crystal; method; remark; result
Ni3Si(100)/CaO(100) stack; r²SCAN+rVV10 with HSE06 band edges; this method failed a lab check: a barrier's change between two metals on one substrate; "electron barrier 1.92 eV; hole barrier 3.39 eV"
Mo(111)/Sb2S3(100) stack; r²SCAN+rVV10 with HSE06 band edges; this method failed a lab check: a barrier's change between two metals on one substrate; "electron barrier 1.04 eV; hole barrier 0.743 eV"
TiN(100)/CrN(100) stack; r²SCAN+rVV10 with HSE06 band edges; this method failed a lab check: a barrier's change between two metals on one substrate; "electron barrier 0.173 eV; hole barrier 1.45 eV"
Rh(111) on Y2O3(110) (bixbyite structure); r²SCAN+rVV10 with HSE06 band edges; -; electron barrier 2.71 eV
Ag(100)/SrBi2Ta2O9(100) stack; r²SCAN+rVV10 with HSE06 band edges; this method failed a lab check: a barrier's change between two metals on one substrate; "electron barrier 0.664 eV; hole barrier 3.07 eV"
Hf2Ge(112)/TcP3(100) stack; r²SCAN+rVV10 with HSE06 band edges; this method failed a lab check: a barrier's change between two metals on one substrate; "electron barrier 0.240 eV; hole barrier 0.710 eV"
Pt(111)/SnO2(101) stack; r²SCAN+rVV10 with HSE06 band edges; this method failed a lab check: a barrier's change between two metals on one substrate; "electron barrier 0.554 eV; hole barrier 2.30 eV"
Pm-3m MgPd(100) on P4/nmm BiOBr(001); r²SCAN+rVV10 with HSE06 band edges; this method failed a lab check: a barrier's change between two metals on one substrate; "electron barrier -0.480 eV; hole barrier 3.27 eV"
Cu(100)/BiGaO3(100) stack; r²SCAN+rVV10 with HSE06 band edges; this method failed a lab check: a barrier's change between two metals on one substrate; "electron barrier 0.822 eV; hole barrier 2.12 eV"
PdCoO2(01-12)/OsAs2(001) stack; r²SCAN+rVV10 with HSE06 band edges; this method failed a lab check: a barrier's change between two metals on one substrate; "electron barrier 0.880 eV; hole barrier 0.374 eV"
Ru on SiGe(001); r²SCAN with HSE06 band edges; -; "electron barrier 0.665 eV; hole barrier 0.369 eV"
Ta(110) on tetragonal zirconia-type HfO2(101); r²SCAN+rVV10 with HSE06 band edges; -; electron barrier 2.00 eV
TiAl3(001)/CuGaO2(01-12) stack; r²SCAN+rVV10 with HSE06 band edges; this method failed a lab check: a barrier's change between two metals on one substrate; "electron barrier 1.19 eV; hole barrier 1.25 eV"
P63/mmc Ti(0001) on I4/mmm Ba4As2O(101), fit 3; r²SCAN+rVV10 with HSE06 band edges; this method failed a lab check: a barrier's change between two metals on one substrate; "electron barrier 0.632 eV; hole barrier 0.500 eV"
Ir(111)–ML antimonene interface; r²SCAN+rVV10 with HSE06 band edges; this method failed a lab check: a barrier's change between two contacts, against spectra; "electron barrier 0.982 eV; hole barrier 0.488 eV"
TiN(100)/Sr2NI(10-14) stack; r²SCAN+rVV10 with HSE06 band edges; this method failed a lab check: a barrier's change between two metals on one substrate; "electron barrier 0.392 eV; hole barrier 2.41 eV"